Relaxed structures from a DFT study of an O vacancy near the interface of amorphous SiO2 on monolayer MoS2

They can include metastable forms and reference structures, such as a clean host or a free molecule. Learned potentials proposed many of the starting structures, and made any amorphous part.

A reaction's end (ClH9Mo16O85S32Si41), relaxed in HSE06+D3(BJ):
184
Lattice="12.6898 0 0 0 10.9897 0 0 0 22.2049" pbc="T T T"
S 2.538 2.921 1.449
S 0.948 0.164 1.471
S 4.131 0.16 1.454
S 7.311 0.163 1.478
S 10.474 0.158 1.483
S 5.732 2.92 1.46
S 8.896 2.913 1.478
S 12.056 2.915 1.469
S 0.95 5.666 1.469
S 4.134 5.661 1.467
S 7.303 5.654 1.495
S 10.479 5.661 1.485
S 2.549 8.406 1.494
S 5.725 8.406 1.474
S 8.896 8.42 1.49
S 12.046 8.405 1.489
Mo 0.96 1.999 2.998
Mo 4.136 2.002 2.976
Mo 7.305 1.997 3.009
Mo 10.478 1.993 3.013
Mo 2.545 4.748 2.997
Mo 5.713 4.742 3.012
Mo 8.896 4.741 3.021
Mo 12.062 4.744 3.012
Mo 0.951 7.491 3.015
Mo 4.137 7.486 3.008
Mo 7.312 7.494 3.015
Mo 10.472 7.49 3.026
Mo 5.715 10.245 3.006
Mo 8.889 10.239 3.028
Mo 12.062 10.238 3.021
Mo 2.545 10.251 3.006
S 0.964 0.176 4.548
S 4.127 0.194 4.522
S 2.561 2.909 4.512
S 5.708 2.906 4.538
S 12.067 2.91 4.536
S 0.961 5.657 4.546
S 4.125 5.656 4.545
S 2.546 8.414 4.542
S 5.72 8.407 4.535
S 7.294 0.17 4.553
S 10.477 0.165 4.558
S 8.891 2.905 4.552
S 7.302 5.657 4.552
S 10.479 5.654 4.556
S 8.885 8.405 4.561
S 12.062 8.405 4.561
H 4.726 9.041 6.632
H 11.186 1.581 7.111
O 4.547 9.805 7.184
H 8.414 1.76 7.446
Cl 1.149 3.248 7.455
H 11.859 6.711 7.489
O 10.623 3.958 7.733
O 10.976 6.6 7.845
H 10.094 8.152 7.766
O 9.551 8.955 7.753
O 7.096 9.774 7.976
Si 10.469 2.383 8.108
O 8.925 1.913 8.24
Si 5.566 10.069 8.403
Si 10.694 5.24 8.709
Si 8.306 9.031 8.76
O 5.359 0.608 8.87
O 3.126 1.963 9.174
Si 1.584 2.35 9.222
O 7.846 7.574 9.285
O 0.708 0.993 9.427
O 9.239 5.385 9.377
O 11.143 2.235 9.591
O 5.488 3.097 9.591
O 6.522 5.397 9.629
O 5.259 9.077 9.632
Si 4.631 1.751 9.717
O 11.892 5.067 9.774
Si 7.921 6.128 9.946
O 8.62 9.866 10.101
Si 12.014 1.069 10.287
O 11.092 10.731 10.33
O 1.184 3.391 10.399
Si 5.463 4.477 10.417
O 3.971 5.075 10.361
O 1.556 5.975 10.475
Si 0.466 4.809 10.727
O 3.55 7.587 10.869
Si 4.457 8.882 10.995
Si 9.616 10.696 11.017
Si 3.021 6.114 11.134
O 9.041 1.218 11.184
O 4.55 1.461 11.303
O 3.46 10.122 11.267
O 8.016 6.042 11.562
O 12.461 1.379 11.818
O 5.769 4.334 12.007
O 10.478 5.979 12.066
Si 3.737 0.415 12.216
O 9.132 3.633 12.242
O 5.531 8.779 12.207
O 0.071 4.92 12.309
Si 8.584 2.121 12.44
O 6.97 2.148 12.542
Si 9.092 5.248 12.455
O 0.726 9.983 12.481
O 9.688 10.055 12.513
O 2.326 1.063 12.64
O 2.966 5.846 12.737
Si 0.787 0.589 12.79
O 12.487 7.542 12.792
Si 11.82 6.084 12.949
Si 6.019 3.273 13.19
O 4.667 10.902 13.444
Si 0.649 8.717 13.48
Si 5.795 9.731 13.493
O 7.273 10.345 13.496
O 9.079 1.285 13.758
O 2.146 8.146 13.762
Si 8.836 10.657 13.766
O 4.645 2.718 13.85
O 8.852 5.498 14.019
Si 2.69 6.657 14.107
O 0.324 0.843 14.31
O 6.819 3.913 14.452
O 11.383 5.929 14.503
O 5.648 8.857 14.826
O 4.081 6.734 14.942
O 12.683 9.275 14.864
O 1.539 5.956 15.024
Si 9.894 5.966 15.148
O 9.317 9.993 15.137
Si 4.052 2.829 15.355
O 2.799 3.812 15.35
Si 0.205 10.751 15.508
O 9.311 7.399 15.594
Si 4.832 7.876 15.798
O 3.576 1.385 15.871
Si 6.74 3.659 16.046
Si 1.762 4.774 16.107
Si 9.213 8.854 16.265
O 5.171 3.427 16.37
O 9.93 4.946 16.396
O 1.574 10.735 16.357
O 11.713 0.253 16.451
O 7.561 2.323 16.483
O 0.473 3.885 16.559
O 3.719 8.734 16.598
O 7.376 4.877 16.91
O 5.892 7.322 16.907
Si 2.608 0.789 17.009
O 7.819 9.085 17.083
O 10.492 8.918 17.232
O 2.375 5.394 17.479
O 9.557 1.037 17.621
Si 8.859 4.846 17.604
Si 11.125 0.789 17.847
O 1.815 1.967 17.771
Si 8.337 2.041 17.889
Si 0.556 2.983 17.927
Si 6.643 8.345 17.938
Si 3.829 9.38 18.078
O 3.51 10.964 18.066
O 11.903 2.156 18.238
O 8.957 3.452 18.408
O 5.412 9.267 18.514
O 9.179 6.064 18.583
O 12.636 8.427 18.701
Si 11.138 9.044 18.702
H 6.77 0.741 18.852
O 7.331 1.496 19.028
O 2.716 8.652 18.987
O 11.284 10.641 18.997
O 0.913 3.992 19.14
Si 2.026 5.184 19.064
O 7.393 7.761 19.242
H 3.883 4.081 19.639
Si 1.288 8.125 19.574
O 1.418 6.521 19.703
Si 8.868 7.21 19.674
O 10.081 8.294 19.685
O 3.359 4.834 19.907
O 1.01 8.842 20.987
O 8.81 6.632 21.169
H 8.038 6.143 21.461
H 1.695 8.787 21.661
